| formula | symmetry | theory | conduction-band effective mass [mₑ] |
|---|---|---|---|
| LiAgPuS3 | P21/m | DFT (r2SCAN) | 16.00 |
| C13H14Cl2SiZr | P-1 | r²SCAN+rVV10 | 6.20 |
| Ba2PbIrO6 | C2/m | DFT (r2SCAN) | 1.10 |
| HfNb3O6 (hafnium niobium oxide) | R-3 | DFT (r2SCAN) | 5.40 |